1. BaLa3Mg10Si6 (I4mm): MACE-MPA-0 (machine-learned potential) volume 23.5 Å³/atom
2. Hf2CoNiSi4 (Pm, No. 6): HSE06 hybrid DFT volume 13.8 Å³/atom
3. Ca4InSb (P4/mmm, No. 123): r2SCAN meta-GGA volume 35.8 Å³/atom
4. Y3RhAl3Sn2 (P-62m, No. 189): SevenNet-0 (machine-learned potential) volume 22.0 Å³/atom